Calculated properties

Calculations on Ti2Sc2CSb2 (space group I4/mmm, no. 139) with r2SCAN meta-GGA yield an average Bader charge of Sc of 1.51 e, an average Bader charge of Ti of 1.33 e, an average Bader charge of C of -2.17 e and an average Bader charge of Sb of -1.75 e.